| Formula | Functional | Self-trapping energy [eV] | Hopping barrier [eV] | Optical depth [eV] |
|---|---|---|---|---|
| hole in zircon HfSiO4 | PBEsol with a tuned U | 0.359 | 0.412 | 1.99 |
| hole in rutile SnO₂ under strains of +3% and −2% | PBEsol+U | 1.10 | 0.506 | 2.59 |